[r²SCAN] Cs₂LaScCd₂S₆ [C2/m], 1/1 SL: ΔHf = -1.63 eV atom⁻¹
[SevenNet-0 (machine-learned potential)] NbMo2 [P-3m1]: compression modulus = 236 GPa
[PET-OMat-S (machine-learned potential)] Mn-Co-Ga compound Mn₂CoGa [F4̄3m]: atomic volume = 12.0 Å^3/atom
[vdW-DF-cx] Ag-Au-In compound AgAuIn₄ [P4/nbm], 1/1 SL (remark: doubtful: it includes the strain energy of another functional's geometry): ΔHf = -0.10 eV atom⁻¹
[SevenNet-l3i5 (machine-learned potential)] strontium iridium rhodium boride (SrIrRhB₂) [P2/c], 2/2 SL: atomic volume = 15.6 Å^3/atom
[HSE06] InGa₃PNAs₂ [Pm], 2/2 SL (remark: doubtful: it includes the strain energy of another functional's geometry): ΔHf = -0.24 eV atom⁻¹
[HSE06] niobium cobalt iridium silicide (Nb₂CoIrSi₂) [P4̄m2], 2/2 SL: ΔHf = -0.73 eV atom⁻¹
[PBEsol] CaYSeS [P4/mmm], 1/1 SL: atomic volume = 22.3 Å^3/atom
[r²SCAN] Fe-Co-Ni-Pt compound FeCo₂Ni₂Pt [Amm2], 1/1 SL (remark: doubtful: it includes the strain energy of another functional's geometry): ΔHf = -0.12 eV atom⁻¹
[rev-vdW-DF2] MnNiSeS [Pmm2], 3/3 SL: reflectivity at 589 nm = 41.05 %, refractive index n (λ = 589 nm) = 2.871, imaginary part of the refractive index at 589 nm = 2.120, refractive index n (λ = 193 nm) = 1.542, imaginary part of the refractive index at 193 nm = 1.414
[PBEsol] LaAuCuGaSn [Pma2], 2/2 SL (remark: doubtful): N(E) within ~0.4 eV of EF = 0.431 states/eV per atom
[PBEsol] W-Co-Ni compound W₂CoNi [I4/mmm]: ΔHf = 0.04 eV atom⁻¹
[r²SCAN] ZrRu₂SiGe [P4/mmm], 1/1 SL: mass per unit volume = 8.156 g/cc, mean nearest-neighbor separation = 2.507 Å, unit-cell parameter a = 4.115 Å, c lattice constant = 9.476 Å, Si–neighbour distance averaged over the 5 closest atoms = 2.346 Å, Ge–neighbour distance averaged over the 5 closest atoms = 2.401 Å
[PBEsol] PdAuIn3 [P2/c], 2 + 2 superlattice: atomic volume = 20.8 Å^3/atom
[rev-vdW-DF2] Po2Bi2S, sheet, two layers, turned 180°, Po over Po: ionisation energy = 4.99 eV
[HSE06] LaRuIrAsSi [P4mm], 2 + 2 superlattice: N(E) within ~0.4 eV of EF = 0.330 states/eV per atom
[HSE06] Sc₄CuAuZnAl [R3̄m], 2/2 SL: ΔHf = -0.50 eV atom⁻¹
[r²SCAN] zirconium copper arsenide (Zr₂CuAs₂) [P6₃/mmc]: unit-cell parameter a = 3.960 Å, c lattice constant = 13.24 Å, mass per unit volume = 7.310 g/cc, mean nearest-neighbor separation = 2.534 Å, As–neighbour distance averaged over the 3 closest atoms = 2.493 Å
[HSEsol] SrCaAg2AsP [P3m1], 1 + 1 superlattice: theoretical electronic band gap = 0.65 eV
[PBEsol] SrSbO₂Cl [P2₁/m]: direction-averaged hole mass mh (harmonic mean) = 1.289 m_e
[PBEsol] Fe-Co-Pd-Pt compound Fe₃CoPdPt [P2/m], 1/1 SL: net magnetic moment μ = 1.78 Bohr magnetons per atom
[PBEsol] TaVNi6 [P21/m], 2 + 2 superlattice: atomic volume = 11.4 Å^3/atom
[PBEsol] HfZrNi₂Au₂Al₂ [P3̄m1], 2/2 SL: atomic volume = 16.1 Å^3/atom
[r²SCAN] Sr-Ca-Ag-Mg compound SrCaAgMg [P1̄], 2/2 SL: mass per unit volume = 3.294 g/cc, mean nearest-neighbor separation = 3.017 Å, unit-cell parameter a = 6.585 Å, lattice parameter b = 9.025 Å, c lattice constant = 9.326 Å, Sr–neighbour distance averaged over the 7 closest atoms = 3.500 Å